When VRh6Pt [P4/mmm] is calculated with DFT (r2SCAN), the elastic stiffness C11 is 490 GPa, the elastic stiffness C12 is 132 GPa, the elastic stiffness C13 is 209 GPa, the elastic stiffness C33 is 422 GPa, the elastic stiffness C44 is 181 GPa and the elastic stiffness C66 is 114 GPa.

We ran DFT (r2SCAN) on CuMnGaS4 [P4_122] and found that its electron DOS effective mass is 4.3 m_0, its Nc at 300 K is 2.3e+20 cm^-3, its gap to the next-higher conduction band in the same spin channel is 0.00 eV, its effective mass of holes is 0.84 m_0, its hole density-of-states effective mass is 1.9 m_0 and its VB effective density of states at 300 K is 6.6e+19 cm^-3.

We ran r2SCAN+rVV10 on C8H10Cl2O2Ru [P-1] and found that its EFG tensor eigenvalue Vzz for Ru is 8.24 ×10²¹ V/m², its Ru quadrupolar asymmetry parameter ηQ is 0.56, its magnitude of the Ru quadrupole coupling constant is 91.6 MHz and its maximum ruthenium nuclear quadrupole resonance (NQR) frequency is 26.1 MHz.

When Sc3CuSn3 [C2/m] is calculated with DFT (r2SCAN), the bulk resistivity times mean free path along the axis where the product is largest is 43.2 ×10⁻¹⁶ Ω m² and the current spin polarisation P is 7 %.